First-principles data

- Y2Cu7Al in P-4m2, neutral Cu-on-Al antisite, 40-atom cell: GGA-PBEsol density of states within about 0.4 eV of the Fermi level 0.513 states/eV per atom
- Cr3C2 in Cmcm, Sn substituting for Cr (site 1 of 2), 1 in 18: OFR2 density of states within about 0.4 eV of the Fermi level 0.769 states/eV per atom
- Pb2ZnCdCs4 in C2/m, aluminum on the zinc site (AlZn), 1-in-4 replacement: GGA-PBEsol substitution energy 0.38 eV
- CsH2N (010) surface in P21/m, film 10.4 angstroms in thickness: HSE12s theoretical band gap 2.83 eV
- InNb4SiC2 in P-6m2, neutral niobium self-interstitial (Nb(i)), 32 atoms per supercell, pure elements as reference: GGA-PBEsol formation energy 1.66 eV
- Al2TaTi3C2 in P3m1, hafnium on the titanium site (HfTi) (site 2 of 3), 1-in-12 replacement: r²SCAN lattice constant a 3.067 Å, lattice constant c 13.84 Å, mean distance from the doped site to its 3 nearest neighbours 2.204 Å, change in volume per atom 1.215 %
- CrCu2S4, free-standing 2D crystal: vdW-DF2 electron affinity 5.33 eV
- TiZrBa2O6 in P4mm, neutral barium vacancy (VBa), 30-site supercell: r²SCAN net spin moment of the cell 2 μB, largest spin moment on one atom 0.208 μB
- MAX-phase GaNb2C, sulfur on the carbon site (SC), 1-in-8 replacement: HSE06 density of states within about 0.4 eV of the Fermi level 0.356 states/eV per atom
- Ni3CoFe in Cmcm: SevenNet-l3i5 (machine-learned potential) formation energy -0.07 eV/atom
- Cu3NiZr2Si4 in P-4m2: PBEsol+DMFT largest lasting moment of a d shell in the paramagnet 0.028 μB, largest instantaneous moment of a d shell 0.944 μB
- GaBNP, neutral Ga vacancy in a sheet, 32-atom cell: r²SCAN (remark: doubtful) net spin moment of the cell 1 μB
- Cs2As3 in Fmmm, neutral cesium self-interstitial (Cs(i)), 30-site supercell: HSE06 theoretical widest gap near the Fermi level 0.769 eV, theoretical gap between filled and empty levels 0.000 eV
- Mg8Pt2Ni in C2/m, (110) surface, 12.8 Å film: r²SCAN work function 3.62 eV
- WHf2Si2 in P4/mbm: SevenNet-l3i5 (machine-learned potential) lowest optical phonon at the zone centre (negative if imaginary) 81.46 cm⁻¹
- PdLa2BaO5 in P4/mbm, indium on the palladium site (InPd), 1-in-4 replacement: vdW-DF-cx+U net spin moment of the cell 0.999 μB, largest spin moment on one atom 0.608 μB
- Sn6MgBa2 (11-20) surface in P-3m1, film 13.9 angstroms in thickness: r2SCAN+D3(BJ)-ATM work function 3.89 eV
- InRh4Mg5 in P4/mmm, neutral indium vacancy (VIn), 40-site supercell: r²SCAN mean outward shift of the defect site's first shell of neighbours -0.033 Å, largest shift of a host atom 0.049 Å
- Ni3Co (10-10) surface in R-3m, film 5.6 angstroms in thickness: HSE06 theoretical band gap 0.00 eV
- Y3CBi (100) surface in P4/mbm, film 10.3 angstroms in thickness: vdW-DF-C09 density of states within about 0.2 eV of the Fermi level 0.854 states/eV per atom
- PdCsBr3 in C2/c: PET-OMAD-S (machine-learned potential) volume 33.8 Å³/atom
- AgPtLa2Mg4 (010) surface in Amm2, film 6.6 angstroms in thickness: GGA-PBEsol work function 3.25 eV
- ZrGeO4 in I41/a: HSE06 theoretical widest gap near the Fermi level 5.829 eV, theoretical gap between filled and empty levels 5.829 eV
- PtVHf2N in P4/mmm, neutral antisite hafnium on the vanadium sublattice (Hf(V)), 30-site supercell: GGA-PBEsol density of states within about 0.4 eV of the Fermi level 0.649 states/eV per atom, spin polarisation near the Fermi level -7.89 %, net spin moment of the cell 0.581 μB, largest spin moment on one atom 0.910 μB
- In3PAs2 in P-3m1, neutral As interstitial, 24-atom cell, from the pure elements: GGA-PBEsol (remark: doubtful: a label or description may not fit the structure that was computed) formation energy 1.26 eV
- Ta2W2S7Te in P3m1: r2SCAN+D3(BJ) lattice constant a 3.287 Å, lattice constant c 25.06 Å
- InSb3STe5 in Cm: r2SCAN+D3(BJ) (remark: doubtful) hole mass (harmonic mean over directions) 0.257 m_e
- AlBNP in R3m, neutral phosphorus vacancy (VP), 64 atoms per supercell, pure elements as reference: rVV10 formation energy 4.55 eV
- Cu2Ni12PtAl in I4/mmm: GGA-PBEsol magnetic moment 0.30 μB/atom
- MgZn2P2 in P-3m1: MACE-MPA-0 (machine-learned potential) (remark: without LO-TO splitting) highest zone-center phonon 279 cm-1
- HfTiCu in P4/nmm, (110) surface, 4.3 Å film: HSE06 work function 4.13 eV
- PdPt5Te12 in C2/m, neutral platinum vacancy (VPt) (site 2 of 3), 36 atoms per supercell, pure elements as reference: r2SCAN+D3(BJ) formation energy 2.42 eV